Calculated properties

[r²SCAN+rVV10] monoclinic RbScGeS₄ [P2₁/m]: distance between the nearest germanium and sulfur atoms = 2.17 Å, distance between the nearest scandium and sulfur atoms = 2.55 Å, distance between the nearest rubidium and sulfur atoms = 3.13 Å
[DFT (r2SCAN)] hexagonal GdCuSn [P6₃mc]: mean atomic volume = 22 Å^3/atom
[DFT (r2SCAN)] orthorhombic La₄Ni₃Rh [Pmm2]: worst-axis resistivity scaling figure of merit ρ0 × λ = 29.3 ×10⁻¹⁶ Ω m²
[hybrid DFT (HSE06)] monoclinic La₆Ge₂SeS₃ [C2/m]: calculated bandgap energy = 0.0 eV
[DFT (r2SCAN)] rhombohedral Y₉Ga₅S₂₁ [R3]: mean atoms-in-molecules (AIM) basin volume for Y = 14.6 Å³, mean atoms-in-molecules (AIM) basin volume for Ga = 11.1 Å³, mean atoms-in-molecules (AIM) basin volume for S = 26.5 Å³
[DFT (r2SCAN)] Fe2Si [P-62m]: D(EF) = 0.42 per eV per atom
[DFT (r2SCAN)] orthorhombic LaAgOS (lanthanum silver oxysulfide) [Pcca]: electron band mass = 1.80 mₑ
[DFT (r2SCAN)] rhombohedral NiIr₃B₃ [R-3]: rigidity modulus = 76.8 GPa, Young's modulus of elasticity = 210 GPa, Poisson ratio (ν) = 0.36, ρ_calc = 14.5 g cm⁻³, hydrostatic bulk modulus = 255 GPa, universal anisotropy factor AU = 1.3
[DFT (r2SCAN)] hexagonal Gd₅Si₃C [P6₃/mcm]: avg. Bader charge (Gd) = 1.48 e, avg. Bader charge (Si) = -1.81 e, avg. Bader charge (C) = -1.95 e
[DFT (r2SCAN)] monoclinic Mg₁₇AgAl₁₁ [Cm]: mean atoms-in-molecules (AIM) basin volume for Mg = 8.2 Å³, mean atoms-in-molecules (AIM) basin volume for Ag = 39.8 Å³, mean atoms-in-molecules (AIM) basin volume for Al = 35.4 Å³
[r²SCAN+rVV10] CsErNb6Br18 [P-31c]: electron band mass = 7.50 mₑ
[r²SCAN+U] perovskite strontium ferrate(IV): mean atoms-in-molecules (AIM) basin volume for Sr = 15.0 Å³, mean atoms-in-molecules (AIM) basin volume for Fe = 6.7 Å³, mean atoms-in-molecules (AIM) basin volume for O = 11.8 Å³
[DFT (r2SCAN)] orthorhombic LaFe₄Si [Cmmm]: avg. Bader charge (La) = 1.36 e, avg. Bader charge (Fe) = -0.15 e, avg. Bader charge (Si) = -0.78 e
[r²SCAN+rVV10] orthorhombic NaAgSnCl₄ [Imma]: valence-band separation Ev1 − Ev2 = 0.00 eV
[hybrid DFT (HSE06)] rhombohedral MgRhF₆ [R-3]: largest magnitude of the magnetisation integrated over one Rh-centred atomic sphere = 0.62 μ_B
[DFT (r2SCAN)] YCuW2O8 [P-1]: rate of change of the band gap with pressure = -43.5 meV/GPa, calculated derivative of the band gap with respect to ln V = 3.72 eV, hydrostatic bulk modulus = 85.4 GPa
[r²SCAN+rVV10] tetragonal SnS (tin(II) sulfide) [I4/m]: enthalpy of formation = -0.4 eV/atom [lab value: SnS (Pnma): formation enthalpy = -25 kcal/mol, or -0.542 eV/atom (298 K)]
[DFT (r2SCAN)] cubic MnRu₂As [Fm-3m]: n(Mn 3d) per atom summed over filled states = 5.6, centroid of the occupied Mn 3d PDOS (EF = 0) = -3.19 eV, n(Ru 4d) per atom summed over filled states = 7.5, centroid of the occupied Ru 4d PDOS (EF = 0) = -3.03 eV, n(As 4s) per atom summed over filled states = 1.5, centroid of the occupied As 4s PDOS (EF = 0) = -13.04 eV
[hybrid DFT (HSE06)] Ni2TiSi [P63/mmc]: calculated bandgap energy = 0.0 eV
[DFT (r2SCAN)] orthorhombic MoNi₅Pt₆ [Cmmm]: Drude plasma energy ħΩ_p = 3.93 eV, rms band velocity at the Fermi level = 2.88 ×10⁵ m/s, ρ0 × λ = 11.0 ×10⁻¹⁶ Ω m², min. plasma freq. = 3.71 eV, maximum plasma frequency = 4.06 eV, ρ0λ along the best axis = 10.2 ×10⁻¹⁶ Ω m²
[DFT (r2SCAN)] triclinic Rb₂LaHgF₈ [P-1]: effective density of states in the valence band at room temperature = 9.5e+20 per cm³, E(VB) − E(VB−1) in the spin channel of the valence-band maximum = 0.29 eV, absolute VBM↑–VBM↓ separation = 0.29 eV
[DFT (r2SCAN)] orthorhombic Ti₃PtC [Imma]: volume-specific absorption cross-section σ_abs/V of a small sphere in H₂O (400–700 nm) = 12 μm²/μm³, volume-specific absorption cross-section σ_abs/V of a small sphere in H₂O (700–1350 nm) = 5.0 μm²/μm³
[DFT (r2SCAN)] orthorhombic Ba₄Ga₃Sn [Pmm2]: Sn-site Vzz = -8.80 ×10²¹ V/m², asymmetry parameter η of the Sn EFG tensor = 0.92
[DFT (r2SCAN)] monoclinic La₂Pt₆P [C2/m]: n(La 5d) per atom summed over filled states = 2.1, centroid of the occupied La 5d PDOS (EF = 0) = -3.64 eV, n(La 4f) per atom summed over filled states = 0.2, centroid of the occupied La 4f PDOS (EF = 0) = -2.80 eV, n(Pt 5d) per atom summed over filled states = 8.9, centroid of the occupied Pt 5d PDOS (EF = 0) = -3.53 eV